r2SCAN + Boltzmann transport with a constant mean free path predicts that Sc3RuC4 (scandium ruthenium carbide) [#71] (r²SCAN geometry, a < b < c setting) (remark: this method missed its lab check; the lattice has imaginary phonons at 295 K in one or more functionals; the mean Hall coefficient's sign depends on the scattering that is assumed; the bands' parts of the mean Hall coefficient nearly cancel, so unequal scattering could change even its sign; so anisotropic that a polycrystal's value can lie far from the mean) has an ordinary RH at 295 K (H ∥ a, low-field limit, negative if electron-like) of -1.77 ×10⁻¹⁰ m³/C, an initial slope dρ_H/dB of the ordinary Hall resistivity for B ∥ b at 295 K (negative if electron-like) of -1.68 ×10⁻¹⁰ m³/C, an ordinary weak-field Hall coefficient at 295 K with the field along the c axis (negative for electron-like carriers) of -0.121 ×10⁻¹⁰ m³/C and a directionally averaged low-field Hall coefficient R0 at T = 295 K of -1.19 ×10⁻¹⁰ m³/C.

PBEsol + Boltzmann transport with a constant mean free path gives LaZnSn [P63/mmc] (r2SCAN structure) (remark: the same calculation in r2SCAN missed its lab check; the mean Hall coefficient's sign depends on the scattering that is assumed) an ordinary RH at 295 K (H ∥ a, low-field limit, negative if electron-like) of -20.1 ×10⁻¹⁰ m³/C, an ordinary weak-field Hall coefficient at 295 K with the field along the c axis (negative for electron-like carriers) of -4.10 ×10⁻¹⁰ m³/C and a directionally averaged low-field Hall coefficient R0 at T = 295 K of -14.8 ×10⁻¹⁰ m³/C.

PBEsol + Boltzmann transport with a constant mean free path gives NiZnSb [F-43m] (r2SCAN structure) (remark: the same calculation in r2SCAN missed its lab check) a weak-field ordinary Hall coefficient at 295 K of 1.82 ×10⁻¹⁰ m³/C.

PBEsol + Boltzmann transport with a constant mean free path gives FeAl6 intermetallic [#63] (r2SCAN-relaxed structure, b < a < c) (remark: the same calculation in r2SCAN missed its lab check; a component's sign depends on the scattering that is assumed; so anisotropic that a polycrystal's value can lie far from the mean) an ordinary RH at 295 K (H ∥ a, low-field limit, negative if electron-like) of -1.58 ×10⁻¹⁰ m³/C, an initial slope dρ_H/dB of the ordinary Hall resistivity for B ∥ b at 295 K (negative if electron-like) of -6.27 ×10⁻¹⁰ m³/C, an ordinary weak-field Hall coefficient at 295 K with the field along the c axis (negative for electron-like carriers) of 10.7 ×10⁻¹⁰ m³/C and a directionally averaged low-field Hall coefficient R0 at T = 295 K of 0.952 ×10⁻¹⁰ m³/C.